Calculated properties

With DFT (PBE), we obtain for orthorhombic Al4WTi [No. 22] a DOS within ~0.2 eV of EF of 0.875 states/eV per atom, a near-EF spin polarization of 3.67 % and a largest on-site spin moment of 0.497 μB. Calculations on cubic Rb2TeF6 [No. 225] with PET-OMat-S (machine-learned potential) yield a lowest Γ-point phonon frequency excluding acoustic modes (imaginary reported as negative) of -55.11 1/cm. Calculations on hexagonal GaLuGe [No. 187] with MACE-MPA-0 (machine-learned potential) yield a lowest Γ-point phonon frequency excluding acoustic modes (imaginary reported as negative) of -72.39 1/cm. Calculations on trigonal In2CuAu6Pd [No. 156] with AM05 (remark: doubtful) yield a DOS within ~0.2 eV of EF of 0.345 states/eV per atom.